{"compound": "TiN", "space_group": "Fm3̄m", "system": "Fe-on-Ti substitution (Fe_Ti)", "method": "RPBE on r²SCAN geometries", "remark": "not checked against measurements", "E_sol(Fe), μ_Fe = E_bulk(Fe), μ_Ti = E_bulk(Ti) [eV]": 3.60}
{"compound": "Rh dissolved interstitially in a-SiCN:H with 39% H", "system": "charge +2, mean over cells' lowest sites", "method": "r²SCAN", "remark": "the glass is a bond-switching model", "Bader charge on the Rh atom [e]": 0.35, "spin moment of the whole cell (N↑ − N↓) [μ_B]": 1}
{"compound": "gas-phase dissociative ionization e⁻ + TiCl3(OPh) → TiCl2(OPh) + Cl⁺ + 2 e⁻", "method": "PBE0-D3(BJ)//ωB97X-D3(BJ)", "remark": "not checked against measurements", "Eth (thermochemical, 0 K) [eV]": 16.89}
{"compound": "hcp-Ru (415̄3) twin GB", "method": "LAK + Landauer transport", "remark": "the same calculation in r2SCAN missed its lab check", "specific resistance [fΩ m²]": 0.661, "mean electron reflectivity [%]": 50.9, "Landauer G/A [×10¹⁵ S/m²]": 0.7692}
{"compound": "a-InGaZnO₄ cooled at a rate of 270 × 10¹² K/s", "system": "In atom (neighbours O at 2.07, 2.13, 2.21, 2.29, 2.39 and 2.51 Å; nearest metal Ga at 3.08 Å; 4.06 Å from the defect) at an O vacancy (charge +1; the missing O was bonded to 2 In and 1 Ga; nearest metals Ga at 1.3 Å, In at 2.3 Å, In at 3.0 Å, Zn at 3.1 Å and Zn at 3.6 Å)", "method": "HSE06 on r²SCAN geometries", "remark": "a learned potential made the glass; it may ionize in a larger cell; this form is never the stable one in HSE06", "s-orbital spin population in the atom's PAW sphere [electrons]": 0.008, "p component of the local spin magnetization in the PAW sphere [electrons]": 0.002, "nd↑ − nd↓ in the atom's PAW sphere [electrons]": 0.000}
{"compound": "amorphous TiO₂ surface bearing 4.1 OH groups per nm²", "system": "reaction C2H3O2* + H2 → AcOH + H* at a full inhibitor layer of acetic acid (bound by AcOH + OH* → C2H3O2* + H2O; 4.1 per nm²), 1.46 nm² cell", "method": "HSE06-D3(BJ)//r²SCAN+rVV10", "remark": "r2SCAN+rVV10 missed its lab check on layers' densities and losses; one patch of a glass that a learned potential made", "reaction energy before product desorption, relative to the separated reactants [eV]": 0.91, "overall reaction energy, separated reactants to separated products [eV]": 2.08, "gaseous product desorption energy [eV]": 1.18}
{"compound": "amorphous In-Ga-Zn oxide (In:Ga:Zn = 2:2:1)", "system": "O atom (bonded to 1 In, 1 Ga and 1 Zn; 1.67 Å from the defect) at interstitial H (charge +1; as a hydroxyl; nearest metals Ga at 2.3 Å, Ga at 2.4 Å, Ga at 2.6 Å, Zn at 2.7 Å and In at 2.7 Å)", "method": "HSE06 on r²SCAN geometries", "remark": "such values missed their lab check; a learned potential made the glass", "C_Q (e²qQ/h) of ¹⁷O [MHz]": 4.50}
{"compound": "amorphous SiO₂ surface bearing 4.1 OH groups per nm²", "system": "reaction O-[C3H9Si]* + Hf(MeCp)2Me(OMe) → O-Hf(MeCp)2(OMe)* + [C3H9Si]Me (Hf(MeCp)2Me(OMe) = methoxo(methyl)bis(methylcyclopentadienyl)hafnium) at a full inhibitor layer of (dimethylamino)trimethylsilane (bound by SiMe3(NMe2) + H* → SiC3H9* + C2H7N; 2.8 per nm²), 1.45 nm² cell, gas at 10 Pa", "method": "transition-state theory on HSE06-D3(BJ)//r²SCAN+rVV10", "remark": "not checked against measurements; from a constrained structure, not a true saddle; one patch of a glass that a learned potential made; the final products' energy is unknown; the slab has a lower form; with estimated vibrations", "log10 of the net rate per site in s⁻¹ at 150 °C, ignoring competing reactions": -42.2, "log10 of the net rate per site in s⁻¹ at 250 °C, ignoring competing reactions": -34.9, "log10 of the net rate per site in s⁻¹ at 350 °C, ignoring competing reactions": -29.9}
{"compound": "h-BN", "space_group": "P6₃/mmc", "system": "Ba-on-B substitution (Ba_B)", "method": "r²SCAN+rVV10 with HSE06 band edges + a polaron self-interaction correction", "remark": "the host's gap may be too narrow; this method missed its lab check", "(0/−) acceptor level above the valence band [eV]": 2.71, "(0/−) acceptor level below the conduction band [eV]": 2.80}
{"compound": "polar orthorhombic Hf₀.₅Zr₀.₅O₂ (space group Pca2_1) with 6.25% of the cations replaced by V and 3.12% of the anions replaced by N", "system": "stress-free, one quasi-random Hf15Zr15V2O62N2 cell, uniform polarization reversal through the tetragonal structure", "method": "HSE06 on r²SCAN+rVV10 geometries", "remark": "not checked against measurements", "ΔEsw (switching barrier) [meV per formula unit]": 60.2}
{"compound": "P diffusion within the Σ5 symmetric tilt grain boundary with (310) boundary plane and [001] tilt axis in fcc Cu", "method": "RPBE", "remark": "the same calculation in r2SCAN missed its lab check; may depend on the cell's width", "Q along [13̄0] (formation + migration) [eV]": 1.25, "change in diffusion activation energy from bulk to boundary (direction of lowest activation energy) [eV]": -0.77, "lowest grain-boundary diffusion activation energy relative to bulk, including the segregation energy [eV]": -1.42}
{"compound": "a free-standing (111) film of 4 cation layers cut from polar orthorhombic (Pca21) HfO2", "system": "polar axis c, bare", "method": "r²SCAN+rVV10", "remark": "not checked against measurements; the k-mesh can miss a band edge", "electron affinity (EA) based on the bulk conduction band edge, on the face with positive polarisation charge [eV]": 1.54, "Eea relative to the bulk conduction-band edge (negatively polarised face) [eV]": 3.30}
{"compound": "bimolecular gas-phase abstraction step H + SiH₂I₂ → SiHI₂ + H₂", "method": "transition-state theory with Eckart tunneling on PW6B95-D3(BJ)//ωB97X-D3(BJ)", "log₁₀[k∞(100 °C)/(cm³ molec⁻¹ s⁻¹)]": -10.6, "log₁₀[k∞(200 °C)/(cm³ molec⁻¹ s⁻¹)]": -10.5, "log₁₀[k∞(300 °C)/(cm³ molec⁻¹ s⁻¹)]": -10.3, "log₁₀[k∞(400 °C)/(cm³ molec⁻¹ s⁻¹)]": -10.2}
{"compound": "BaTiO₃ (100) surface", "space_group": "P4mm", "system": "tetragonal perovskite structure, 15.9 Å slab, relaxed in the 1×1 cell, cut between atomic planes 1.99 Å apart, with Ti and O outermost on one side and Ba and O on the other, on the side cut with Ti and O outermost, for the O atom 0.05 Å below the outermost atom", "method": "r²SCAN", "remark": "in r2SCAN the structure is unstable, or nearly so, even before it's strained; may depend on the slab's thickness", "outward relaxation relative to the bulk-terminated position [Å]": -0.01, "lateral atomic relaxation from the bulk-truncated position [Å]": 0.08, "Bader charge [e]": -1.18, "shortest oxygen-titanium distance [Å]": 1.776}
{"compound": "reaction AlH3(N(CH3)3)* → AlH3* + N(CH3)3* on Al/Ni-terminated NiAl(110) precovered with 6.4 Cl per nm²", "system": "0.94 nm² cell", "method": "harmonic transition-state theory on rev-vdW-DF2", "remark": "this method missed its lab check on clean surfaces' barriers; the layer rearranges into a higher form than its reference, and a lower one may exist; the search may have missed a lower arrangement of the layer; only an estimate, as no saddle converged; may be too fast, as any rise to the separated fragments isn't counted", "log10(k1/s⁻¹), forward step, T = 200 °C": -0.3, "log10(k1/s⁻¹), forward step, T = 300 °C": 2.4, "log10(k1/s⁻¹), forward step, T = 400 °C": 4.3}
{"compound": "CH2C adsorbed on Al-terminated Al3Ti(110)", "method": "rev-vdW-DF2", "net atoms-in-molecules (AIM) charge of the adsorbate [e]": -1.86, "work function shift on adsorption at 1 adsorbate per 1.4 nm² [eV]": -0.11, "top harmonic vibrational frequency of the adsorbed species [1/cm]": 2977}
{"compound": "clean (110) facet of W", "system": "reaction [C4H11O3Si]H* + HfCl4 → [C4H11O3Si]HfCl3* + HCl at a full inhibitor layer of butyltrihydroxysilane (bound by Si(nBu)(OH)3 → SiC4H11O3* + ½ H2; 5.4 per nm²), 1.48 nm² cell", "method": "rev-vdW-DF2//r²SCAN+rVV10", "remark": "not checked against measurements; from a constrained structure, not a true saddle", "energy of the transition state with respect to the separated reactants [eV]": 1.59, "Ea from the adsorbed state [eV]": 1.93}
{"compound": "gas-phase reaction AsH2(nPr) → AsH3 + propene", "method": "PBE0-D3(BJ)", "remark": "not checked against measurements", "reaction enthalpy at 298 K [kJ/mol]": 98.1, "ΔrS(298 K, 1 bar) [J/(mol K)]": 154}
{"compound": "wurtzite AlN with Mg on 25% of the cation sites and Ta on 12.5% of the cation sites", "system": "(0001) film at -3% biaxial strain, one quasi-random Al30Mg12Ta6N48 cell, single domain", "method": "LDA", "remark": "not checked against measurements", "elastic constant C11 [GPa]": 330, "elastic constant C12 [GPa]": 161, "elastic constant C13 [GPa]": 119, "elastic constant C33 [GPa]": 300, "elastic constant C44 [GPa]": 71}
{"compound": "an O vacancy holding one H in amorphous In-Zn oxide (In:Zn = 1:3)", "system": "charge -1, with H bonded to Zn at 1.65 Å, Zn at 1.68 Å, and 2.53 Å from the nearest O", "method": "r²SCAN", "remark": "a learned potential made the glass; this method's wavenumbers just missed their lab check", "highest harmonic vibrational frequency of H [1/cm]": 1646, "Bader charge on H [e]": -0.44}
{"compound": "an adlayer of SiH on Si-terminated tetragonal MoSi2(112)", "system": "1.24 nm² cell", "method": "r²SCAN+rVV10//rev-vdW-DF2", "remark": "not checked against measurements; the surface itself rearranges; at best metastable in rev-vdW-DF2", "average formation energy per adsorbate with respect to SiH₄ and H₂ gases, 12.1 adsorbates/nm² [eV]": -0.11, "average formation energy per adsorbate with respect to SiH₄ and H₂ gases, 12.9 adsorbates/nm² [eV]": -0.07}
{"compound": "H₃PO₄ attack on a GeH₂(OH)-TeGeH₃ cluster representing GeTe with Ge–Te bond rupture in aqueous medium", "system": "3 further explicit waters, etchant at 1 mol/L, direct path with no adduct", "method": "ωB97M-V/SMD//B3LYP-D4", "remark": "this method missed its lab check", "electronic complexation energy (reactant complex minus separated reactants) [kJ/mol]": -47.4, "electronic energy of the post-reactive complex measured from the reactants at infinite separation [kJ/mol]": -12.2}
{"compound": "the reaction NbI* → Nb* + I* on Si-terminated NbSi2(10-12)", "method": "harmonic transition-state theory on optB88-vdW//rev-vdW-DF2", "remark": "the same calculation in rev-vdW-DF2 missed its lab check on barriers; the surface itself rearranges", "log10(k_rev/s⁻¹) at 300 °C, per site at unit coverages": 11.2}
{"compound": "gaseous BH2F", "system": "name: fluoroborane", "method": "ωB97M-V without VV10//ωB97X-D3(BJ)", "permanent electric dipole moment [D]": 0.77}
{"compound": "Mo2N", "space_group": "I41/amd", "system": "free-standing 0.4 nm thick (001) film, 6 atomic layers, 300 K, current along the less conductive in-plane <100> axis", "method": "r²SCAN", "remark": "not checked against measurements", "ballistic electrical conductance per unit transverse length [G₀/nm]": 1.88, "ballistic conductance per unit cross-sectional area [×10¹⁵ S/m²]": 0.368, "ballistic G/A as a fraction of the bulk value": 0.399, "bulk-normalized conductivity (CRTA, same τ as bulk)": 0.249}
{"compound": "gaseous IrCp(cod)", "system": "cod: 1,5-cyclooctadiene", "method": "PBE0-D3(BJ)", "shortest Ir-C bond length (center to ligand) [Å]": 2.091, "r_max(Ir–C), central atom to ligand [Å]": 2.273, "IAO atomic charge at the Ir centre [e]": 0.82, "QTAIM charge on the central Ir [e]": 0.56}
{"compound": "inward H diffusion at Ir(111)", "system": "the most weakly bound atom of an adsorbed layer of 15.5 H atoms/nm² (9 per cell), with the others left on the surface, from its most stable site on the surface to that up to 2.15 Å deep, no tunneling", "method": "BEEF-vdW + harmonic transition-state theory on rescaled rev-vdW-DF2 geometries and vibrations", "remark": "not checked against measurements; a lower route may have been missed; rough, as the saddle is mainly a motion of other atoms", "log10 k (k in s⁻¹) at 200 °C": 2.3, "log10 k (k in s⁻¹) at 300 °C": 4.2, "log10 k (k in s⁻¹) at 400 °C": 5.6}
{"compound": "SiH₄(a) + F(a) → SiH₃(a) + HF(a) step at the silicon-terminated (011) plane of IrSi (indexed with b < a < c)", "method": "rev-vdW-DF2", "remark": "not checked against measurements", "reaction energy E_rxn, non-interacting separate adsorbates [eV]": 0.11}
{"compound": "gas-phase reaction Fe(CO)4(CNMe) → Fe(CO)4 + CNMe", "system": "CNMe: methyl isocyanide", "method": "ωB97M(2)//PBE0-D3(BJ)", "remark": "this method missed its lab check; far from the other functionals; a ground state's spin is unsure", "bond dissociation enthalpy at 298 K [kJ/mol]": 278.9}
{"compound": "gas-phase reaction Ru(C6H6)(chd) → Ru(C6H6) + chd", "system": "chd: 1,3-cyclohexadiene", "method": "a collision-limit estimate on ωB97M-V//PBE0-D3(BJ)", "remark": "not checked against measurements; unsure, as CCSD(T) disagrees", "log10 k∞ (s⁻¹), upper bound, 200 °C": -16.3, "log10 k∞ (s⁻¹), upper bound, 300 °C": -9.9, "log10 k∞ (s⁻¹), upper bound, 400 °C": -5.5}
{"compound": "lanthanum and tantalum co-doped tetragonal-phase HfO₂ (P42/nmc), at 6.25% and 6.25% of cation sites, respectively", "system": "clamped to the polar phase's (001) plane at -2% biaxial strain, in its own lowest orientation, one quasi-random Hf28La2Ta2O64 cell", "method": "LDA", "remark": "the same calculation in r2SCAN+rVV10 missed its lab check; the tetragonal cell is distorted, and is tetragonal only on average", "average low-frequency dielectric constant at constant strain": 31.2, "static relative permittivity perpendicular to the film (constant strain, fourfold axis normal to the film)": 20.2, "lowest principal static dielectric constant at constant strain": 20.1, "intermediate principal low-frequency dielectric constant at constant strain, ionic plus electronic": 34.5, "largest principal static dielectric constant at fixed strain": 38.9}
{"compound": "diamond cubic Si", "system": "B–Fe complex (B_Si–Feᵢ), charge 0, spin 3/2, about C3v symmetry, nucleus: Fe with 1 B at 2.26 Å and 9 Si at 2.40 to 2.81 Å, part of the defect and with the most spin", "method": "HSE06", "spin density integrated over the atom's Voronoi cell [electrons]": 2.723, "s-orbital spin population in the atom's PAW sphere [electrons]": 0.015, "integrated p spin density inside the atomic PAW sphere [electrons]": 0.017, "atomic d spin population ρd (PAW sphere) [electrons]": 2.663}